Calculated properties

tetragonal (P42/nmc) ZrO2 with S on 6.25% of the anion sites, stress-free, Zr32O60S4 cell | r²SCAN+rVV10 (remark: the tetragonal cell is distorted, and is tetragonal only on average) | mass per unit volume 5.833 g/cc | effective polar phonon frequency 252 cm-1
NiAl (#221), unsupported (110) film with a thickness of 1.21 nm, made, 6 atomic layers | RPBE on rescaled r²SCAN geometries (remark: this method missed its lab check on elements' work functions) | electron work function 4.64 eV
gas-phase reaction SiCl(CH3)3 + Si(O)(OSiH3)2 → Si(CH3)3(OSiCl(OSiH3)2), second reactant: a molecular model of a silanone, which is an Si=O; surface modeled: silica | PW6B95-D3(BJ)//ωB97X-D3(BJ) (remark: not checked against measurements) | 298 K reaction enthalpy -303.6 kJ mol⁻¹
the reaction NHNH* → NHN* + H* on Ru(10-15) | optB88-vdW//rev-vdW-DF2 (remark: not checked against measurements) | reaction energy relative to isolated adsorbed species, without coadsorbate interactions -0.45 eV
gas-phase reaction HfCp2Cl2 + cyclo[OSiH2OSiH2] → Hf(OSiH2OSiH2Cl)Cp2Cl, second reactant: a molecular model of a siloxane ring of two Si; surface modeled: silica | ωB97X-D3(BJ) | Hf–Cl bond distance (reacting bond, first reactant) 2.41 Å | MBO of the reacting Hf–Cl bond in reactant 1 1.03 | Hirshfeld charge of Hf in the first reactant 0.51 e | bond distance d(Si–O) (reactant 2, reacting bond) 1.68 Å | Mayer bond order (MBO) of the reactive Si–O bond in the second reactant 1.06 | Hirshfeld atomic charge of Si at the reaction center in reactant 2 0.5 e
gaseous HfF2(NH2)⁺, cation of: amidodifluorohafnium | ωB97M-V//ωB97X-D3(BJ) | 2S+1 (ground state) 1
an isolated pair of neutral C and Ti atoms, lowest electronic state found, classical scattering by the repulsive part of the potential, by centre-of-mass energy | scalar-relativistic MP2 (remark: not checked against measurements) | momentum-transfer cross section at 100 eV 1.89 Å² | momentum-transfer cross section at 300 eV 1.10 Å² | momentum-transfer cross section at 1000 eV 0.474 Å² | momentum-transfer cross section at 3000 eV 0.188 Å²
gallium zinc oxide (amorphous, 1 Ga per 1 Zn), O atom (bonded to 1 Ga and 2 Zn; 3.27 Å from the defect) at an O vacancy holding one H (charge -1; as H on metal; the missing O was bonded to 2 Ga and 2 Zn; nearest metals Ga at 1.3 Å, Zn at 1.8 Å, Zn at 2.1 Å, Zn at 3.2 Å and Zn at 3.4 Å) | LAK on r²SCAN geometries (remark: such values missed their lab check; a learned potential made the glass; metals trap two of the electrons, and in HSE06 such forms are almost never as stable as charge +1) | ¹⁷O quadrupole coupling constant (C_Q) 3.82 MHz
InGaZnO4 with an amorphous structure, Ga atom (bonded to 5 O at 1.86 to 2.24 Å), defect-free, quenched sample 6 | LAK on r²SCAN geometries (remark: such values missed their lab check; a learned potential made the glass) | C_Q(⁷¹Ga) -22.2 MHz
loss of one Cl atom from adsorbed MoOCl4 to the Mo(110) surface, leaving MoOCl3* and Cl*, at an oxygen precoverage of 10.7 atoms per nm², 1.12 nm² cell | optB88-vdW//rev-vdW-DF2 (remark: the same calculation in rev-vdW-DF2 missed its lab check on clean surfaces' barriers; the layer has a lower arrangement that the search missed; the barrier may be far too high, as the path may not begin at the reactant's lowest pose; the layer rearranges into a higher form than its reference, and a lower one may exist; a lower path, on which other bonds change too, may exist) | transition-state energy referenced to the vapour-phase reactant -2.42 eV
WCl5/Si(100)-(2×1) with OH and H on opposite ends of each dimer and every OH on the same side of the row, coverage 0.85 per nm², intact | r²SCAN+rVV10 (remark: not checked against measurements) | adsorption energy E_ads (negative = exothermic) -1.48 eV
amorphous Si3N4 with 4.3 NH2 and 4.3 NH per nm², reaction N-H* + Ta(NtBu)(NMe2)3 → N-Ta(NHtBu)(NMe2)3* (Ta(NtBu)(NMe2)3 = (tert-butylimido)tris(dimethylamido)tantalum), 1.16 nm² cell, gas at 10 Pa | transition-state theory on ωB97M-V//r²SCAN+rVV10 (remark: r2SCAN+rVV10 missed its lab check on sticking probabilities; crowded by its periodic images; its edge-sharing tetrahedra may be unusually reactive; one patch of a glass that a learned potential made; the product can fall back, so it assumes a further step that takes 1 s; the slab has a lower form; with estimated vibrations) | log10(net TOF / s⁻¹) at 150 °C, without competing reactions 0.7 | log10(net TOF / s⁻¹) at 250 °C, without competing reactions -2.7 | log10(net TOF / s⁻¹) at 350 °C, without competing reactions -5.0 | log10(net TOF / s⁻¹) at 450 °C, without competing reactions -6.7
Lu5NiPb3 (#193), r2SCAN structure | r²SCAN + Boltzmann transport with a constant relaxation time (remark: this method missed its lab check on Hall coefficients for a constant mean free path) | initial slope dρ_H/dB of the ordinary Hall resistivity for B ∥ a at 295 K (negative if electron-like) -4.19 ×10⁻¹⁰ m³/C | ordinary part of the weak-field Hall coefficient at 295 K for H//c (R_H < 0 if electron-like) -1.74 ×10⁻¹⁰ m³/C | low-field ordinary Hall constant at 295 K, averaged over field directions (positive if hole-like) -3.37 ×10⁻¹⁰ m³/C
4H-SiC, pair made of a F dopant on a C site and a N dopant on a C site, 4H polytype, charge -1, spin 1/2, on the hexagonal site of C and the quasi-cubic site of C, about C1 symmetry, nucleus: C with 4 Si at 1.85 to 1.88 Å, 1.88 Å from the atom with the most spin | r²SCAN on HSE06 geometries | net spin within the atom's Voronoi cell 0.043 electrons
gas-phase reaction NiBr → Ni + Br | ωB97M(2)//PBE0-D3(BJ) (remark: a ground state's spin is unsure) | bond dissociation enthalpy at 298 K 355.8 kJ mol⁻¹
(111)-oriented TiN with O on every N site of the next growth layer and H attached to one of every three such O atoms, surface O atom (bonded to 2 H; accepting an H bond from O, donating 2 H bonds to O; 2.1 Å above the adsorbate-free surface's top heavy atom) beside reacted OH (split into O (on Ti) and H2O (with OH from the slab, with no bond to the surface)), coverage 1.08 per nm² | RPBE ΔSCF on r²SCAN+rVV10 geometries (remark: its lab check passed, but had no case like this; an idealized termination; other products may be lower) | binding energy E_b of the oxygen 1s level with respect to the Fermi energy after calibration to one experimental line 533.58 eV
rutile-type TiO2 with 2 substitutional In on the Ti sublattice and 1 vacancy on the O sublattice per 12-formula-unit cell, lowest arrangement found, stress-free, space group Pm, the ideal rutile cell's axes a ≤ b, single domain at 0 K and fixed strain | LDA (remark: the same calculation in r2SCAN+rVV10 missed its lab check; the rutile cell can't hold a distortion that may lower it; the cell is polar, so this may be a frozen ferroelectric's response; undoped rutile TiO2 comes out much too soft) | average total (electronic + ionic) dielectric constant 66.7 | total (electronic + ionic) dielectric constant along a 47.3 | static permittivity in the b direction 47.3 | static permittivity parallel to the c axis 105
Co lattice-matched in-plane to an Au(111) substrate | PBEsol (remark: the same calculation in r2SCAN+rVV10 missed its lab check on wetting) | differential formation energy per atom of monolayer 1, unstrained bulk metal reference (wetting if negative) 1.45 eV | layer-resolved formation energy per atom, ML 2, relative to unstrained bulk metal 0.13 eV | layer-resolved formation energy per atom, ML 3, relative to unstrained bulk metal 0.53 eV | difference in surface energy between the 1 ML-covered and clean substrate, film atoms referenced to the bulk metal 3.22 J m-2 | adsorption energy per atom of the first monolayer, free-atom reference (positive = exothermic) 4.37 eV | energy per atom to bury the first monolayer beneath the top substrate layer -0.70 eV
V2Al5Ge5 (#63), r2SCAN structure, axes a < c < b | HSE06 | (ρ₀λ)_a, constant mean free path 50.5 ×10⁻¹⁶ Ω m² | ρ₀λ product along b (constant mean free path approximation) 28.0 ×10⁻¹⁶ Ω m² | ρ₀λ product along c (constant mean free path approximation) 26.7 ×10⁻¹⁶ Ω m² | ρλ product (constant mean free path, from the direction-averaged conductivity) 32.3 ×10⁻¹⁶ Ω m²
PtAl (P213), free-standing 0.95 nm diameter [110] nanowire, 34 atoms per repeat, as Al17Pt17 | PBEsol on rescaled r²SCAN geometries (remark: not checked against measurements; partly reconstructed from the ideal cut) | per-atom excess energy E_exc vs. bulk (0 K) 0.836 eV/atom | effective surface energy γ_eff at 0 K (excess energy per nominal area) 2.21 J m-2
Al (#225), under a constant hydrostatic pressure of 8 GPa, in tension along [100], other stresses relaxed, stress and strain counted from the hydrostatic state | r2SCAN | lowest normal-mode frequency of a small supercell at tensile strain ε = 12.5% (centre-of-mass translations omitted, negative for an unstable mode) 2.63 THz | lowest normal-mode frequency of a small supercell at tensile strain ε = 15% (centre-of-mass translations omitted, negative for an unstable mode) 1.74 THz
clean mixed-dimer InP(001)-(2×4) surface, neutral C atom on P's site, 2.77 nm² cell | RPBE//r²SCAN+rVV10 (remark: r2SCAN+rVV10 missed its lab check; a carrier lies partly on the slab's underside) | segregation energy from the seventh atomic layer to the third atomic layer (negative if favourable) -0.13 eV | segregation energy from the seventh atomic layer to the fifth atomic layer (negative if favourable) -0.13 eV
F-terminated m-HfO2(-111) (18.3 F nm⁻²), reaction Hf* + 4 F* + 2 CH3OH(g) → Hf vacancy + HfF2(OCH3)2(g) + 2 HF(g) at a top Hf atom (originally bonded to already come out onto the surface, 6.3 Å from its site, and has 6 F), in a rebuilt form of the surface, 1.31 nm² cell | rev-vdW-DF2//r²SCAN+rVV10 (remark: r2SCAN+rVV10 missed its lab check on which materials etch; the surface has many rebuilt forms, and lower ones may exist; the surface is metastable, as it has a lower form) | overall reaction energy per atom removed 3.00 eV
GaN, pair made of a Fe dopant on a Ga site and a Ga-site vacancy, charge -2, spin 3, about C1 symmetry, nucleus: Ga with 4 N at 1.93 to 1.95 Å, 3.21 Å from the atom with the most spin | PBEsol on HSE06 geometries (remark: not a gapped ground state in this method; the isotropic part lacks core polarization) | isotropic hyperfine parameter a(⁶⁹Ga) 9.59 MHz | ⁶⁹Ga anisotropic hyperfine parameter b (A∥ = a + 2b) 0.75 MHz
a free-standing (101) film of 8 cation layers cut from polar orthorhombic (Pca21) HfO2, polar axis c, in-plane lattice relaxed, with areas as cut, bare, faces named by its polarization as cut | LDA on r²SCAN+rVV10 geometries (remark: not checked against measurements; the film left that phase as it relaxed, and what it became depends on the search) | surface excess energy per unit area relative to the parent crystal, averaged over both sides 1.355 J m-2 | ΔE vs. bulk monoclinic (P21/c) 433.4 meV per cation | vacuum level on the side the polarization points toward minus that on the opposite side -0.01 eV
an adlayer of SiCl on Si-terminated Mo5Si3(110), 1.01 nm² cell | RPBE//rev-vdW-DF2 (remark: not checked against measurements; at best metastable in rev-vdW-DF2) | average formation energy per adsorbate at a coverage of 9.9 nm⁻², relative to gas-phase SiH4, HCl and H2 -0.30 eV
gas-phase reaction BCl(NMe2)2 → B(NMe2)2 + Cl | a collision-limit estimate on ωB97M(2)//PBE0-D3(BJ) (remark: not checked against measurements) | log10 of an upper bound on the high-pressure rate constant in s⁻¹ at 200 °C -38.9 | log10 of an upper bound on the high-pressure rate constant in s⁻¹ at 300 °C -29.1 | log10 of an upper bound on the high-pressure rate constant in s⁻¹ at 400 °C -22.2
the gas-phase reaction Mo(C2H4)(CO)5 → Mo(C2H4)(CO)4 + CO | PBE0-D3(BJ) (remark: this method missed its lab check) | bond dissociation enthalpy at 298 K 147.6 kJ mol⁻¹ | reaction entropy at 298 K and 1 bar 159 J/(mol K)
amorphous In-Al oxide (In:Al = 2:1) | HSE06 (remark: a learned potential made the glass; not checked against measurements) | electron effective mass (mean) 0.284 mₑ
aqueous cleavage of the Si-H bond of SiH(SiH3)2-H (a cluster model of silicon) by HF with HCl, 3 further explicit waters, etchant at 1 mol/L, its parts already together, direct path with no adduct | ωB97M-V/SMD//B3LYP-D4 (remark: this method missed its lab check) | ΔG‡(25 °C, largest rise from reactants or any earlier minimum) 95.9 kJ mol⁻¹ | common logarithm of the transition-state theory (TST) rate per bond per second with 1 molar pre-associated etchant at 25 °C -4.0
bare (110) face of tungsten, N,N-dimethylaniline adsorbed, 1.13 nm² cell | r²SCAN+rVV10 | closest approach of the molecule's C to any surface W atom 2.19 Å | closest approach of the molecule's N to any surface W atom 2.33 Å | maximum N-C bond elongation upon adsorption 6 % | total Bader charge of the adsorbed molecule -1.16 e
diamond-structure Ge (Fd-3m) in which Bi replaces 1.56% of the atoms (N_Bi = 6.8×10²⁰ cm⁻³), periodic array of neutral dopants, at the undoped r2SCAN lattice, no spin-orbit coupling, conduction band edge taken at L | LAK on r²SCAN geometries (remark: not checked against measurements) | impurity scattering potential for electrons (rms matrix element times cell volume) at q = 0.96 Å⁻¹ and 0.02 eV from the conduction band edge 36 eV Å³